{"formula": "orthorhombic Y3TaN4", "sg": "#65", "case": "(201) surface", "xc": "r2SCAN+rVV10", "E_vac − E_F [eV]": 1.81}
{"formula": "B2 AuZn", "sg": "#221", "case": "(211) surface", "xc": "r2SCAN", "E_vac − E_F [eV]": 4.72}
{"formula": "Sr2CuSi3", "sg": "Fmmm", "case": "(110) surface", "xc": "r2SCAN", "E_vac − E_F [eV]": 3.16}
{"formula": "cubic WMo", "sg": "#227", "case": "(110) surface", "xc": "r2SCAN", "E_vac − E_F [eV]": 4.71}
{"formula": "tetragonal Th2Al", "sg": "#140", "case": "(101) surface", "xc": "r2SCAN", "E_vac − E_F [eV]": 3.14}
{"formula": "HfSnSe", "sg": "P4/nmm", "case": "(111) surface", "xc": "r2SCAN", "E_vac − E_F [eV]": 3.92}
{"formula": "orthorhombic YFe3Al2", "sg": "#65", "case": "(221) surface", "xc": "r2SCAN", "E_vac − E_F [eV]": 3.81}
{"formula": "HT-TbTiGe", "case": "(001) surface", "xc": "r2SCAN", "E_vac − E_F [eV]": 2.38}
{"formula": "orthorhombic NaPt2Ga4", "sg": "#62", "case": "(101) surface", "xc": "r2SCAN", "E_vac − E_F [eV]": 3.46}
{"formula": "tetragonal NdRh2P2", "sg": "#129", "case": "(112) surface", "xc": "r2SCAN", "E_vac − E_F [eV]": 4.07}
{"formula": "ZrCuGe2", "sg": "P4/nmm", "case": "(102) surface", "xc": "r2SCAN", "E_vac − E_F [eV]": 4.40}
{"formula": "monoclinic Hf5ZrN6", "sg": "#12", "case": "(10-1) surface", "xc": "r2SCAN", "E_vac − E_F [eV]": 2.14}
{"formula": "orthorhombic Y3Rh3Ga8", "sg": "#71", "case": "(001) surface", "xc": "r2SCAN", "E_vac − E_F [eV]": 3.99}
{"formula": "La2Al7", "sg": "P-3m1", "case": "(11-21) surface", "xc": "r2SCAN", "E_vac − E_F [eV]": 3.78}
{"formula": "Pt2Ga", "sg": "Pmma", "case": "(012) surface", "xc": "r2SCAN", "E_vac − E_F [eV]": 5.12}
{"formula": "monoclinic Hf5TiN5", "sg": "#12", "case": "(101) surface", "xc": "r2SCAN", "E_vac − E_F [eV]": 2.68}
{"formula": "rhombohedral Sc2Ti2N3", "sg": "#166", "case": "(10-17) surface", "xc": "r2SCAN", "E_vac − E_F [eV]": 3.19}
{"formula": "rhombohedral Sb3Te2", "sg": "#166", "case": "(01-15) surface", "xc": "r2SCAN+rVV10", "E_vac − E_F [eV]": 4.63}
{"formula": "hexagonal Sr3Ga5", "sg": "#194", "case": "(10-14) surface", "xc": "r2SCAN", "E_vac − E_F [eV]": 3.15}
{"formula": "monoclinic La3Si2O", "sg": "#15", "case": "(111) surface", "xc": "r2SCAN+rVV10", "E_vac − E_F [eV]": 2.54}
{"formula": "monoclinic Nd5Ir2", "sg": "#15", "case": "(312) surface", "xc": "r2SCAN", "E_vac − E_F [eV]": 2.91}
{"formula": "tetragonal FeIr4", "sg": "#87", "case": "(120) surface", "xc": "r2SCAN+rVV10", "E_vac − E_F [eV]": 4.84}
{"formula": "HfPd5Si", "sg": "P4/mmm", "case": "(112) surface", "xc": "r2SCAN", "E_vac − E_F [eV]": 4.91}
{"formula": "tetragonal GdCuSb2", "sg": "#129", "case": "(112) surface", "xc": "r2SCAN", "E_vac − E_F [eV]": 4.37}